1. NaSr2OsO6 (P21/c), 189Os Mössbauer spectrum: r2SCAN nuclear quadrupole coupling constant of osmium 14.01 mm/s, principal EFG component Vzz at the Os site 19.7 ×10²¹ V/m², Os-site field-gradient asymmetry parameter 0.28